Simulation summary

Within DFT (PBEsol), Ni5In2 (Cccm) is found to have a K_0 of 163 GPa. Ba2La2O5 (P21/c) was studied in SevenNet-l3i5 (machine-learned potential), where its K_0 equals 72 GPa. Within DFT (PBEsol), NaAg3HfS4 (P-43m) is found to have a K_0 of 39 GPa. Within PET-OMat-S (machine-learned potential), ordered Ta0.5Nb0.5B2 (Cmmm) is found to have a K_0 of 280 GPa. Within DFT (PBEsol), SrInAlF6 (P312) is found to have a K_0 of 32 GPa. Within r2SCAN meta-GGA, Rb3MnH6 (Fm-3m) is found to have a K_0 of 25 GPa. Nb4W2CoCu (R-3m) was studied in r2SCAN meta-GGA, where its K_0 equals 205 GPa. Within DFT (PBEsol), LuAg5 (C2/m) is found to have a K_0 of 104 GPa. GaAl3P3As (R3m) was studied in MACE-MPA-0 (machine-learned potential), where its K_0 equals 90 GPa. NaMgSbI6 (P312) was studied in SevenNet-l3i5+D3(BJ) (machine-learned potential), where its K_0 equals 20 GPa. Within DFT (PBEsol), Cr2AuSe4 (Fd-3m) is found to have a K_0 of 87 GPa. BaPdPb3 (I4mm) was studied in HSE06 hybrid DFT, where its K_0 equals 49 GPa. Within r2SCAN meta-GGA, LaAu2Si2 (P4/nmm) is found to have a K_0 of 117 GPa. Sc2InO (R-3m) was studied in DFT (PBEsol), where its K_0 equals 109 GPa. MoFeIr2 (P4/mmm) was studied in HSE06 hybrid DFT, where its K_0 equals 349 GPa. L21 MnRu2Sb was studied in r2SCAN meta-GGA, where its K_0 equals 213 GPa. Within DFT (PBEsol), VPtGa (Cmcm) is found to have a K_0 of 188 GPa. Sr6IrO (P-31m) was studied in HSE06 hybrid DFT, where its K_0 equals 17 GPa. SrScS2 (R-3m) was studied in HSE12s, where its K_0 equals 79 GPa. TiWO4 (C2/m) was studied in CHGNet 0.3.0 (machine-learned potential), where its K_0 equals 125 GPa. Within DFT (PBEsol), In3AlAs2Sb2 (Pmm2) is found to have a K_0 of 51 GPa. Pd2AuIn (P4/mmm) was studied in MACE-MPA-0 (machine-learned potential), where its K_0 equals 133 GPa. Within rev-vdW-DF2, In2Zn2O5 (P-3m1) is found to have a K_0 of 78 GPa. Mg3WO6 (R3) was studied in r2SCAN meta-GGA, where its K_0 equals 162 GPa.